Calculated properties

Formula; Space group; Functional; Result
orthorhombic Y5NiSb2; No. 62; r²SCAN+rVV10; "Y 4d partial density of states at the Fermi level per eV per Y atom 0.64; Ni 3d partial density of states at the Fermi level per eV per Ni atom 0.24; Sb 5s partial density of states at the Fermi level per eV per Sb atom 0.008; Sb 5p partial density of states at the Fermi level per eV per Sb atom 0.078"
tetragonal Mg8Bi; No. 139; r²SCAN; "Bi 6s partial density of states at the Fermi level per eV per Bi atom 0.019; Bi 6p partial density of states at the Fermi level per eV per Bi atom 0.26"
Fe15Ge; Cmmm; r²SCAN; "Fe 3d partial density of states at the Fermi level per eV per Fe atom 0.45; Ge 4s partial density of states at the Fermi level per eV per Ge atom 0.044; Ge 4p partial density of states at the Fermi level per eV per Ge atom 0.22"
orthorhombic Sc2Zn4Al3; No. 64; r²SCAN; "Sc 3d partial density of states at the Fermi level per eV per Sc atom 1.53; Zn 3d partial density of states at the Fermi level per eV per Zn atom 0.017; Al 3p partial density of states at the Fermi level per eV per Al atom 0.30"
Mg2Ta2FeCoIr2; P-4m2; r²SCAN; "Ta 5d partial density of states at the Fermi level per eV per Ta atom 0.31; Fe 3d partial density of states at the Fermi level per eV per Fe atom 1.16; Co 3d partial density of states at the Fermi level per eV per Co atom 0.16; Ir 5d partial density of states at the Fermi level per eV per Ir atom 0.25"
tetragonal ScTaNi4Al2; No. 123; r²SCAN; "Sc 3d partial density of states at the Fermi level per eV per Sc atom 0.52; Ta 5d partial density of states at the Fermi level per eV per Ta atom 0.84; Ni 3d partial density of states at the Fermi level per eV per Ni atom 0.65; Al 3p partial density of states at the Fermi level per eV per Al atom 0.33"
tetragonal Sc5SnGe2; No. 140; r²SCAN; "Sc 3d partial density of states at the Fermi level per eV per Sc atom 1.00; Sn 5s partial density of states at the Fermi level per eV per Sn atom 0.006; Sn 5p partial density of states at the Fermi level per eV per Sn atom 0.068; Ge 4s partial density of states at the Fermi level per eV per Ge atom 0.007; Ge 4p partial density of states at the Fermi level per eV per Ge atom 0.15"
orthorhombic MoZn5; No. 65; r²SCAN; "Mo 4d partial density of states at the Fermi level per eV per Mo atom 1.14; Zn 3d partial density of states at the Fermi level per eV per Zn atom 0.012"